Calculated properties

Ta2WVS8 (space group P3m1), Sb substituting for S (site 6 of 8), 1 in 24 by HISS → total magnetization of the cell 8.762 μB, maximum local spin moment 1.212 μB